DFT results

compound  space group  theory  isotropic shear modulus [GPa]  isotropic Young's modulus [GPa]  isotropic Poisson's ratio  elastic constant C11 [GPa]  elastic constant C12 [GPa]  elastic constant C13 [GPa]
Fe4O5  Cmcm  RPBE  50.5  137  0.357  274  118  106
rock salt YbS  Fm-3m  rVV10  50.4  120  0.194  169  13.9  13.9
monoclinic NiNaO₂  -  HSEsol  89.1  220  0.237  240  80.2  62.4
cubic RbBH₄  F-43m  DFT-r2SCAN  8.76  21.9  0.247  35.0  4.1  4.1